DFT results

According to r2SCAN+rVV10, ZrVF6 (space group R-3) has a calculated electronic band gap of 1.79 eV.
At the r2SCAN level, AgB5S8 (space group P-42m) shows an enthalpy of formation of -0.35 eV atom⁻¹.
According to HSE06, PbLuAgS3 (space group Cmc21) has a calculated smallest direct band-gap energy E_g,dir of 2.54 eV.
According to r2SCAN+U, LiMoO2 (space group Fd-3m) has a magnetic moment per atom of 0.00 μB/atom.
According to r2SCAN, TbCuBe (space group Imma) (remark: 4f moments left out) has a magnetic moment per atom of 0.00 μB/atom.
According to HSEsol, Ba3SiTeS4 (space group Pnma) has a calculated smallest direct band-gap energy E_g,dir of 3.49 eV, a mass density of 4.38 g/cm^3 and a decomposition energy ΔE_d (compound minus competing phases) of 34 meV atom⁻¹.
At the r2SCAN level, Cs2CuAlF6 (space group P4/mmm) shows an enthalpy of formation of -3.02 eV atom⁻¹.
At the PBE level, LuNbCS (space group R3m) shows a mass density of 8.63 g/cm^3, a decomposition energy ΔE_d (compound minus competing phases) of 113 meV atom⁻¹, a cohesive energy of 6.60 eV atom⁻¹ and a DOS(E_F) of 0.06 per eV per atom.
At the r2SCAN level, Na2PdH6 (space group P42/mnm) shows a magnetic moment per atom of 0.00 μB/atom.
According to r2SCAN, LuAcO2Cl2 (space group Pmc21) has a calculated electronic band gap of 5.16 eV.
According to r2SCAN, Mn3Fe2Ga (space group I41md) has a maximum local moment m_max of 3.56 μB, a magnetization of 0.00 T, a Fermi-level spin polarization magnitude of 0.0 % and an E(lowest non-FM order) − E(FM) of -61 meV per magnetic atom.
At the PBEsol level, potassium tetrafluoromanganate(III) (KMnF4) (space group P21/c) shows a mass density of 3.24 g/cm^3.
According to r2SCAN+rVV10, CuNb4C2S4 (space group P3m1) has a volume of 15.2 A^3/atom.
According to r2SCAN, U2Rh6B (space group Fm-3m) has a mass density of 13.36 g/cm^3, a decomposition energy ΔE_d (compound minus competing phases) of -51 meV atom⁻¹, a cohesive energy of 6.27 eV atom⁻¹ and a DOS(E_F) of 1.26 per eV per atom.
According to r2SCAN+U, NaCoF3 (space group Pnma) has a calculated smallest direct band-gap energy E_g,dir of 3.91 eV.
At the PBE level, NaGd2O2F3 (space group R3m) shows a magnetic moment per atom of 0.00 μB/atom.